Computed values

When rock-salt AgI is calculated with r²SCAN, the formation energy is -0.3 eV/atom. As measured, AgI (phase not stated) has a formation enthalpy of -62.38 kJ/mol (298 K). We ran r2SCAN+rVV10 on YC (space group Cmcm) and found that its volume is 18 Å³/atom. We ran r²SCAN on Sr6Ge (space group P-62m) and found that its density is 3.02 g/cm³, its cohesive energy is 2.20 eV/atom and its states at Fermi level is 0.52 per eV per atom. When Cr3LiK2H12 (space group Pmna) is calculated with r²SCAN, the largest atomic moment is 2.10 μB, the magnetisation is 0.00 T and the lead of parallel spins over the best other order is -111.6 meV per magnetic atom. When B34O9S28 (space group P3) is calculated with HSE, the theoretical least direct gap is 3.67 eV. We ran r²SCAN on the (0001) surface of Sc2Fe9Ga4Si2 (space group R-3m) and found that its surface energy is 1.9 J/m2. When InCr2As3 (space group P3) is calculated with r2SCAN+rVV10, the volume is 21 Å³/atom. When Al2B5 (space group C2/m) is calculated with r²SCAN, the volume is 9 Å³/atom. When Zn3Co2 (space group I4/mmm) is calculated with r2SCAN+rVV10, the magnetic moment is 0.6 μB/atom. We ran the learned potential PET-MAD, at its own relaxed structure and not DFT's on GaBiCO5 (space group P21/c) and found that its volume in a learned potential, at its own relaxed structure is 11.67 Å³ per atom, its formation energy in a learned potential, at its own relaxed structures is -1.626 eV per atom and its energy above rivals in a learned potential, at its own relaxed structures is 15 meV per atom. We ran r²SCAN on β-NaFeO2-type MgSiN2 and found that its volume is 11 Å³/atom. When Bi6ZnNa (space group P6/mmm) is calculated with r²SCAN, the formation energy is 0.1 eV/atom.